DFT results

| Crystal | Space group | Case | Theory | Remark | Result |
|---|---|---|---|---|---|
| Al3Pd7 | C2/m, No. 12 | (110) surface plane, d_slab = 7.7 Å | r²SCAN+D3(BJ) | - | mean density of states in a window of roughly ±0.2 eV centred on EF 0.320 states/eV per atom |
| MoPd3 | R-3m | (10-10) surface, 7.9 Å film | r²SCAN | - | mean density of states in a window of roughly ±0.2 eV centred on EF 0.990 states/eV per atom |
| Ca2CuNiSn4 | Amm2, No. 38 | (010) surface plane, d_slab = 8.7 Å | LDA | - | mean density of states in a window of roughly ±0.2 eV centred on EF 0.507 states/eV per atom |
| Hf2TiNi | P4/mmm | (110) surface, 6.6 Å film | r²SCAN+rVV10 | - | mean density of states in a window of roughly ±0.2 eV centred on EF 1.281 states/eV per atom |
| Si2TaZr3 | Fmm2, No. 42 | (110) surface plane, d_slab = 4.5 Å | r²SCAN | - | mean density of states in a window of roughly ±0.2 eV centred on EF 0.878 states/eV per atom |
| AuZn5 | P-62m | (10-10) surface, 16.5 Å film | PBEsol | - | mean density of states in a window of roughly ±0.2 eV centred on EF 0.214 states/eV per atom |
| GeNi2SbZr2 | I-42d, No. 122 | (110) surface plane, d_slab = 6.3 Å | r²SCAN+rVV10 | - | mean density of states in a window of roughly ±0.2 eV centred on EF 0.368 states/eV per atom |
| La7Sr | Immm, No. 71 | (100) surface plane, d_slab = 9.2 Å | vdW-DF2 | - | mean density of states in a window of roughly ±0.2 eV centred on EF 1.807 states/eV per atom |
| β-ZrSi | Cmcm | - | HSE06 | - | mean density of states in a window of roughly ±0.2 eV centred on EF 0.218 states/eV per atom; mean Fermi velocity ⟨vF⟩ 5.701 10⁵ m/s |
| AgF6GaRb | C2, No. 5 | - | PBEsol | - | mean density of states in a window of roughly ±0.2 eV centred on EF 0.625 states/eV per atom; isotropic shear modulus μ (Hill approximation) 11.36 GPa; Young's modulus E in the Hill approximation 30.19 GPa; ν (Hill average) 0.329; longitudinal acoustic velocity (polycrystalline average) 3.367 km s⁻¹; transverse sound velocity vt of the polycrystalline aggregate 1.700 km s⁻¹ |
| PPdTi | Pnma, No. 62 | (001) surface plane, d_slab = 3.6 Å | HSE12s | - | mean density of states in a window of roughly ±0.2 eV centred on EF 0.488 states/eV per atom |
| CaCu4Mg2 | I4/mmm, No. 139 | - | SG4 | - | mean density of states in a window of roughly ±0.2 eV centred on EF 0.347 states/eV per atom |
| NbRh | Pmma, No. 51 | (100) surface plane, d_slab = 13.6 Å | HSE06 | - | mean density of states in a window of roughly ±0.2 eV centred on EF 0.583 states/eV per atom |
| LaNbOP | P4/nmm, No. 129 | (100) surface plane, d_slab = 6.0 Å | r²SCAN | - | mean density of states in a window of roughly ±0.2 eV centred on EF 0.667 states/eV per atom |
| In4Rh3 | R-3m, No. 166 | (0001) surface plane, d_slab = 14.5 Å | r²SCAN+SOC | - | mean density of states in a window of roughly ±0.2 eV centred on EF 0.463 states/eV per atom |
| MgO8Ti4 | F-43m, No. 216 | (001) surface plane, d_slab = 12.6 Å | r²SCAN | - | mean density of states in a window of roughly ±0.2 eV centred on EF 0.394 states/eV per atom |
| Co2ScTi | P4/mmm, No. 123 | (110) surface plane, d_slab = 6.3 Å | r²SCAN | doubtful | mean density of states in a window of roughly ±0.2 eV centred on EF 0.792 states/eV per atom; near-EF spin polarization -21.12 %; largest on-site spin moment 1.343 μB |
| Zr2O | P42/mnm | - | PBEsol | - | mean density of states in a window of roughly ±0.2 eV centred on EF 0.508 states/eV per atom |
| CoGaGe | - | (110)-oriented film, ~10 Å thick, indexed on the ordered crystal's axes, outermost Co replaced by Ni | AM05 | - | mean density of states in a window of roughly ±0.2 eV centred on EF 0.636 states/eV per atom |
| Ni2AgIn2 | - | (0001) film, about 10 Å thick (on the ordered crystal's own axes), with Al for the outermost In | r²SCAN | - | mean density of states in a window of roughly ±0.2 eV centred on EF 0.578 states/eV per atom |
| BaZnSn | P63/mmc | - | r²SCAN | - | mean density of states in a window of roughly ±0.2 eV centred on EF 0.190 states/eV per atom |
| Al3CuRu2 | - | (010)-oriented film, t_film ≈ 12 Å, surface ∥ parent {110}_cubic, outermost Ru → Ir | PBEsol | - | mean density of states in a window of roughly ±0.2 eV centred on EF 0.359 states/eV per atom |
| Y2RhGa3 | - | (10-10) film, about 14 Å thick (on the ordered crystal's own axes) | HSE06 | - | mean density of states in a window of roughly ±0.2 eV centred on EF 0.335 states/eV per atom |
| NbV5W4 | P4/mmm, No. 123 | - | r²SCAN | - | mean density of states in a window of roughly ±0.2 eV centred on EF 0.986 states/eV per atom |
| InMnScSe3 | Cmcm, No. 63 | (110) surface plane, d_slab = 11.1 Å | PBEsol | not the ground state | mean density of states in a window of roughly ±0.2 eV centred on EF 0.221 states/eV per atom; near-EF spin polarization -30.16 %; largest on-site spin moment 3.921 μB |
| Sc6Se5Si | - | (010)-oriented film, t_film ≈ 12 Å, surface ∥ parent {110}_cubic, outermost Sc → Fe | r²SCAN | - | mean density of states in a window of roughly ±0.2 eV centred on EF 0.254 states/eV per atom; near-EF spin polarization -68.26 %; largest on-site spin moment 2.997 μB |
| BCPdY | - | (100)-oriented film, ~9 Å thick, indexed on the ordered crystal's axes, outermost Pd replaced by Rh | AM05 | - | mean density of states in a window of roughly ±0.2 eV centred on EF 0.308 states/eV per atom |
| Co2Sc3Zn | P4/mmm, No. 123 | - | PBEsol | - | mean density of states in a window of roughly ±0.2 eV centred on EF 0.591 states/eV per atom |
| CaY2O2 | I4/mmm | (100) surface, 9.7 Å film | HSE06 | doubtful | mean density of states in a window of roughly ±0.2 eV centred on EF 0.467 states/eV per atom |
| Ag5InSr | - | (100)-oriented film, ≈7 Å thick, Ag → Au substitution at the outermost Ag sites | PBEsol | - | mean density of states in a window of roughly ±0.2 eV centred on EF 0.355 states/eV per atom |
| CoIr4Ru4 | I4/mmm, No. 139 | (110) surface plane, d_slab = 11.3 Å | r²SCAN | - | mean density of states in a window of roughly ±0.2 eV centred on EF 1.177 states/eV per atom |
| Ni2AgSi | P4/mmm | (110) surface, 9.7 Å film | PBEsol | - | mean density of states in a window of roughly ±0.2 eV centred on EF 0.412 states/eV per atom |